Crystal; Case; Functional; Remark; Emission width at 0 K (electron capture at charge 0) [eV]
m-hafnia; Tc-on-Hf substitution, net spin 3 μB at charge 0 and 2 μB at charge -1; DD-r²SCAN; such values missed their lab check; 0.54